BaPt (P63/mmc)
functional: RPBE + Boltzmann transport with electron-phonon scattering
remark: the same calculation in r2SCAN missed its lab check
electrical resistivity due to phonon scattering at 295 K, current along a: 32.0 uOhm cm
c-axis phonon-limited resistivity at 295 K: 31.0 uOhm cm
295 K lattice-scattering resistivity ρph (harmonic mean over the three principal axes): 31.7 uOhm cm
phonon-limited electron mean free path at 295 K, calculated as ρλ divided by the phonon-limited resistivity: 18.3 nm

wurtzite GaN (P63mc), Na on Ga's site, charge -1, spin 1/2, about Cs symmetry, nucleus: Ga with 4 N at 1.94 to 1.96 Å, 3.44 Å from the atom with the most spin, mean of 2 alike
functional: PBEsol on HSE06 geometries
e²qQ/h for ⁶⁹Ga: 3.40 MHz
atomic spin population (Voronoi partitioning): -0.001 electrons

gas-phase reaction Al(iPr-amd)Cl2 → Al(CH3)Cl2 + CH3CH(CH3)NCNCH(CH3)CH3, iPr-amd: N,N'-diisopropylacetamidinate
functional: transition-state theory on ωB97M-V//PBE0-D3(BJ) with Lindemann falloff
remark: this method missed its lab check on main-group rates; the saddle lies below the separated products; a bond opens before this saddle, over an unknown barrier
log k upper limit (base 10, k in s⁻¹) at 300 °C and 100 Pa N2: -9.9

gas-phase reaction GaH2(NiPr2) → GaH + HNiPr2
functional: transition-state theory on CCSD(T)//PBE0-D3(BJ)
remark: not checked against measurements
base-10 logarithm of the high-pressure limiting rate constant (in s⁻¹) at 200 °C: -12.5
base-10 logarithm of the high-pressure limiting rate constant (in s⁻¹) at 300 °C: -7.9
base-10 logarithm of the high-pressure limiting rate constant (in s⁻¹) at 400 °C: -4.8

Si(100)-(2×1):F with F–Si–Si–F dimers, surface Si atom (bonded to 3 Si, and to Cl of the adsorbate; 1.5 Å below the adsorbate-free surface's top heavy atom) beside reacted HfCl4 (split into Cl3FHf (with F from the slab, on F) and Cl (on Si)), coverage 0.85 per nm²
functional: r2SCAN ΔSCF on r2SCAN+rVV10 geometries
remark: its lab check passed, but had no case like this; other products may be lower
Si 2p3/2 binding energy (referenced to the vacuum level of the adsorbate-free surface, calibrated to one measured line): 106.36 eV
ΔEB(Si 2p3/2) relative to the substrate line: 0.81 eV
initial-state contribution to the substrate-referenced silicon 2p3/2 binding-energy shift: 0.55 eV
relaxation contribution to the Si 2p3/2 chemical shift with respect to the substrate peak: 0.26 eV

O-deficient site (V_O) with added F close to the a-HfO2/a-In3GaZn2O8 interface, 1.2 Å into the amorphous In3GaZn2O8 from interface 1
functional: r2SCAN
remark: one site in one model; the defect moves or rebonds away from this site; a lower structure may be missing; not checked against measurements
binding energy with respect to atomic F (positive = exothermic binding) at EF = EV of amorphous In3GaZn2O8: 3.63 eV
F binding energy with EF at midgap of a-In3GaZn2O8 (free-atom reference, positive = bound): 4.22 eV
F binding energy with EF at the conduction band edge of a-In3GaZn2O8 (free-atom reference, positive = bound): 4.81 eV

aqueous complexation reaction [Ir(NH3)3(H2O)3]3+ + NH3 = [Ir(NH3)4(H2O)2]3+ + H2O
functional: LC-ωPBE-D3(BJ)/SMD//B3LYP-D4 with no outer waters
remark: the same calculation in ωB97M-V/SMD missed its lab check; the method's mean absolute error on like measurements is 8.8 log units
decadic logarithm of the complexation constant at 25 °C: 12.8

AlN, diffusion of the C_N-V_N complex, path: the lowest for long-range travel within one plane, charge 0
functional: PBEsol
remark: not checked against measurements
migration energy ΔEm: 4.53 eV

the reaction Al(C2H5)2(dmap)* → Al(C2H5)2* + dmap* on Al/Ni-terminated NiAl(110), dmap: 1-dimethylamino-2-propoxide
functional: RPBE//rev-vdW-DF2
remark: the reactant is unbound in this method, so this means little
ETS − EIS, with the adsorbed reactant as initial state: 0.55 eV

low-density amorphous InGaZnO4 (5.53 g/cm³), Zn atom (bonded to 4 O; 3.15 Å from the defect) at interstitial H (charge -1; as H on metal; nearest metals Zn at 1.6 Å, Zn at 1.7 Å, Zn at 2.5 Å, Zn at 2.9 Å and Zn at 3.1 Å)
functional: r2SCAN
remark: such values missed their lab check; a learned potential made the glass; usually not the lowest form at this charge; includes a lasting rearrangement of the glass
C_Q(⁶⁷Zn): -23.0 MHz
η (EFG): 0.77

the aqueous cleavage of the Si-N bond of Si(NHSiH3)F2-NHSiH3 (a cluster model of silicon nitride) by water, 3 further explicit waters, in pure water, associative path
functional: r2SCAN-D4/SMD//B3LYP-D4
remark: this method missed its lab check; the change with temperature is unreliable; ωB97M-V's Si-N barriers are far below those from measured etch rates
log10 of the Eyring rate constant per bond (s⁻¹) in pure water at 80 °C: 7.0
log10 of the Eyring rate constant per bond (s⁻¹) in pure water at 160 °C: 6.6

decomposition step of surface-bound cyclic CCH(O)CH2CH2CCHCH2CH to cyclic CCH(O)CH2CH2CCHCHCH plus adsorbed H on Rh(211)
functional: rev-vdW-DF2
remark: not checked against measurements
ΔE of reaction with adsorbates at infinite separation: -0.64 eV

a-In–Ga–Zn–O with cation ratio In:Ga:Zn = 1:1:2, Ga atom (bonded to 4 O; 2.80 Å from the defect) at an O vacancy (charge +2; the missing O was bonded to 1 In, 1 Ga and 2 Zn; nearest metals Zn at 2.4 Å, In at 2.4 Å, Zn at 2.6 Å, Ga at 2.8 Å and Ga at 3.6 Å)
functional: LAK on r2SCAN geometries
remark: such values missed their lab check; a learned potential made the glass; includes a lasting rearrangement of the glass
⁷¹Ga quadrupole coupling C_Q (eQV_zz/h): 28.8 MHz

beta-Si3N4 (P63/m), B_Si–C_Si center, charge +1, spin 1, about Cs symmetry, nucleus: Si with 4 N at 1.73 to 1.75 Å, 3.15 Å from the atom with the most spin, mean of 2 alike
functional: HSE06
remark: the isotropic part lacks core polarization
smallest-magnitude principal value of the ²⁹Si hyperfine tensor: 2.15 MHz
middle principal silicon-29 HFC value by magnitude: 3.62 MHz
largest-magnitude principal component of A(²⁹Si): 3.69 MHz

ZrO2 in the polar orthorhombic Pca2_1 phase, (111) film at -3% biaxial strain, single domain, axis 1 the long one and 3 along the polarization as counted from fluorite
functional: r2SCAN+rVV10
remark: not checked against measurements
second-order elastic constant C44: 92 GPa
second-order elastic constant C55: 103 GPa
second-order elastic constant C66: 141 GPa

a-In–Ga–Zn–O with cation ratio In:Ga:Zn = 1:3:2, O vacancy holding one H (charge 0; as H on metal; the missing O was bonded to 1 In, 1 Ga and 1 Zn; nearest metals Zn at 1.8 Å, Ga at 1.8 Å, In at 2.5 Å, Ga at 3.1 Å and Zn at 3.2 Å)
functional: r2SCAN
remark: not checked against measurements; a learned potential made the glass; this form is never the stable one in HSE06
second-moment width √M2 of the full In, Ga and H ESR hyperfine envelope: 113.1 mT
RMS field spread σB of the whole In, Ga and H EPR hyperfine pattern about its center of gravity (largest single-nucleus contribution excluded): 14.5 mT
participation ratio P of the spin distribution (~170-atom cell, whole cell = 1): 0.032

the aqueous cleavage of the Zn-O bond of Zn(OH)(H2O)2-OIn(OH)2(H2O) (a cluster model of an oxide of In, Ga, Zn or Sn, such as IGZO or ITO) by OH⁻, 3 further explicit waters, etchant at 1 mol/L, hydrolysis
functional: ωB97M-V/SMD//B3LYP-D4
remark: this method missed its lab check; the metal has fewer neighbors than in many solids, so may react far more easily than its film; the metal may hold too few waters; ωB97M-V's barriers on metals are below measured ones; forms with a further bridge, which can be much lower, were left out
ΔE‡_elec(gas) contribution to ΔG‡ (25 °C): 60.5 kJ mol⁻¹
continuum solvation correction ΔΔG_solv to the free-energy barrier at 25 °C: -10.9 kJ mol⁻¹
ZPE correction to the activation free energy at 25 °C: -1.4 kJ mol⁻¹
thermal enthalpy contribution to ΔG‡ at 25 °C: -0.4 kJ mol⁻¹
entropy term (-TΔS) of the free energy barrier at 25 °C: 0.0 kJ mol⁻¹

isolated neutral Ga–Hf diatomic system, lowest electronic state found, classical scattering by the repulsive part of the potential, by centre-of-mass energy
functional: scalar-relativistic r2SCAN
remark: not checked against measurements
diffusion cross section at 100 eV: 4.46 Å²
diffusion cross section at 300 eV: 2.84 Å²
diffusion cross section at 1000 eV: 1.62 Å²
diffusion cross section at 3000 eV: 0.912 Å²

MoS2 multilayer with 3 layers ordered AbA, CaC, AbA from bottom to top, sites lettered from the bottom, anions in capitals
functional: rev-vdW-DF2
remark: not checked against measurements
difference in mean electrostatic potential at the atomic sites (layer 2 minus layer 1, counted from the bottom): 70.1 mV
difference in mean electrostatic potential at the atomic sites (layer 3 minus layer 2, counted from the bottom): -70.1 mV

an O vacancy with added N near the interface of amorphous Al2O3 on amorphous InGaZnO4, 0.2 Å into the amorphous InGaZnO4 from interface 1
functional: HISS
remark: one site in one model; a metastable level in HSE06; the glass itself may hold the carrier; the same calculation in HSE06 missed its lab check
Fermi level above the amorphous InGaZnO4 VBM at which charge states 0 and -1 have equal formation energy: 2.90 eV

the gas-phase dissociative ionization e⁻ + AlMe3(OMe2) → AlMe2(OMe2)⁺ + CH3 + 2 e⁻
functional: B2GP-PLYP-D3(BJ)//ωB97X-D3(BJ)
remark: not checked against measurements
minimum energy thermochemically required for the reaction at 0 K: 8.22 eV

hydroxylated m-HfO2(-111) with 2.3 terminal and 2.3 bridging OH groups per nm², band of the Hf-Cl stretch of Cl bonded to two Hf (one mode per cell) at the reacting site after the step O-H* + O-HfCl3* → (O)2HfCl2* + HCl (earlier: HfCl4 binds at O-H and loses Cl as HCl), 1.3 nm² cell
functional: PBEsol
remark: the product may have lower forms
average length of the bonds undergoing the stretching vibration: 2.375 Å

gaseous Hf(N(CH3)2)3Cp, 10 Pa in 100 Pa of N2
functional: unimolecular rate theory on r2SCAN-D4//PBE0-D3(BJ)
remark: the same calculation in ωB97M-V missed its lab check on main-group rates
log10 of an upper bound on the summed rates of all one-step unimolecular decomposition channels in s⁻¹ at 100 °C: -11.9
log10 of an upper bound on the summed rates of all one-step unimolecular decomposition channels in s⁻¹ at 200 °C: -5.4
log10 of an upper bound on the summed rates of all one-step unimolecular decomposition channels in s⁻¹ at 300 °C: -1.2
log10 of an upper bound on the summed rates of all one-step unimolecular decomposition channels in s⁻¹ at 400 °C: 1.8
minimum possible temperature for the overall single-step unimolecular decomposition rate to reach 0.01 s⁻¹: 280 °C

a-In–Ga–Zn–O with cation ratio In:Ga:Zn = 5:1:3, H atom (of a hydroxyl; nearest O at 1.002 and 1.57 Å; its O has Zn at 2.01 Å (which has 4 O), In at 2.17 Å (5 O), In at 2.30 Å (6 O)) at interstitial H (charge +1; as a hydroxyl; nearest metals Zn at 2.2 Å, Ga at 2.5 Å, In at 2.7 Å, In at 2.7 Å and In at 2.7 Å)
functional: LAK on r2SCAN geometries
remark: such values missed their lab check, which had only other elements; a learned potential made the glass; the structure isn't a minimum in HSE06
²H quadrupole coupling constant C_Q: 0.185 MHz
η (EFG): 0.03

zinc blende AlN with Mg on 4.17% of the cation sites and Ta on 2.08% of the cation sites, stress-free, one quasi-random Al45Mg2TaN48 cell
functional: r2SCAN+rVV10
ECN(Al): 4.0
average first-shell bond length of Al: 1.892 Å
ECN(Ta): 4.0
average first-shell bond length of Ta: 1.937 Å
ECN(Mg): 4.0
average first-shell bond length of Mg: 2.031 Å

a-Si2N2O with mixed termination (1.7 NH2 + 3.4 OH + 3.4 NH per nm²), reaction N-H* + SiHCl3 → N-SiHCl2* + HCl, 1.18 nm² cell
functional: r2SCAN+rVV10
remark: not checked against measurements; its edge-sharing tetrahedra may be unusually reactive; one patch of a glass that a learned potential made; the product isn't quite the equation's; the slab has a lower form
net reaction energy with reactants and products at infinite separation: -0.02 eV

Ru (0001), bare, reaction [C6H17NSi2]H* + Hf(NMe2)4 → [C6H17NSi2]Hf(NMe2)3* + HNMe2 (Hf(NMe2)4 = tetrakis(dimethylamido)hafnium) at a full inhibitor layer of hexamethyldisilazane (bound by SiMe3(NHSiMe3) → Si2C6H18N* + ½ H2; 1.9 per nm²), 1.57 nm² cell
functional: r2SCAN+rVV10
remark: not checked against measurements; other bonds change too
ETS relative to the separated reactants: -0.34 eV
ΔE‡ (from the adsorbed state): 0.37 eV
ΔE_rxn (separated reactants → adsorbed products): -1.23 eV
net reaction energy with reactants and products at infinite separation: -0.46 eV

(110)-oriented molybdenum with 4.8 × 10¹⁴ bromine atoms/cm² added to its bare surface, recoil ejection of Br from the surface, kick along the outward normal to the Br atom, which has 3 Br-Mo bonds to the surface and is outermost, 0.84 nm² cell at 0 K, one trajectory after a recoil of 4.395 eV
functional: r2SCAN molecular dynamics
remark: the fragment may still share charge with the slab where its flight was stopped
restoring force F acting on the recoiling Br atom at 16.59 fs: 1.83 eV/Å
restoring force F acting on the recoiling Br atom at 35.61 fs: 1.75 eV/Å
restoring force F acting on the recoiling Br atom at 53.97 fs: 1.42 eV/Å
restoring force F acting on the recoiling Br atom at 79.98 fs: 1.00 eV/Å
restoring force F acting on the recoiling Br atom at 111.11 fs: 0.55 eV/Å
restoring force F acting on the recoiling Br atom at 140.53 fs: 0.34 eV/Å

amorphous SiO2 (1.4 free OH nm⁻²), one impact of a neutral 5 eV H atom, incident along the normal, on a line that passes 0.34 Å from O 0.6 Å below the top and 1.46 Å from Si 1.2 Å below the top, slab at 0 K, depths below the host's highest atom, negative above it
functional: r2SCAN molecular dynamics
remark: one trajectory, not a mean; a learned potential made the glass
projectile nearest-neighbour distance after 12.4 fs: 1.69 Å
projectile nearest-neighbour distance after 14.7 fs: 2.36 Å
projectile nearest-neighbour distance after 17 fs: 2.85 Å
projectile nearest-neighbour distance after 19.3 fs: 3.13 Å

[As(C4H3O6)(OH)3]⁻ anion in water, octahedral, singlet, ligand bound by 2 alcohol O and 1 carboxyl O, protonated at carboxyl O; ligand, in any protonation state: L-tartrate
functional: B3LYP-D4/C-PCM with no outer waters
d(O–H) of the most positively charged hydrogen: 0.972 Å
ZPE correction: 325.4 kJ mol⁻¹
CN(As): 6

dissociative electron attachment to gas-phase AsCl2Br yielding AsClBr⁻ + Cl
functional: ωB97M-V//ωB97X-D3(BJ)
remark: not checked against measurements; a ground state's spin is unsure
minimum energy thermochemically required for the reaction at 0 K: 1.28 eV

gas-phase ligand exchange Pt(CH3)3Cp + BH3 → PtH(CH3)2Cp + BH2CH3
functional: transition-state theory with Eckart tunneling on r2SCAN-D4//ωB97X-D3(BJ)
remark: not checked against measurements
log10 of the bimolecular rate constant in cm³/(molecule·s) at 100 °C (high-pressure limit): -21.0
log10 of the bimolecular rate constant in cm³/(molecule·s) at 200 °C (high-pressure limit): -19.6
log10 of the bimolecular rate constant in cm³/(molecule·s) at 300 °C (high-pressure limit): -18.6
log10 of the bimolecular rate constant in cm³/(molecule·s) at 400 °C (high-pressure limit): -17.9